{"formula": "Bi at the Σ17 (410) symmetric tilt grain boundary ([001] tilt axis) in fcc Cu", "case": "one solute atom per 0.79 nm²", "xc": "PBEsol", "remark": "the same calculation in r2SCAN missed its lab check", "ΔE_seg for the most stable segregation site, bulk Cu substitutional reference (negative = attractive) [eV]": -1.79}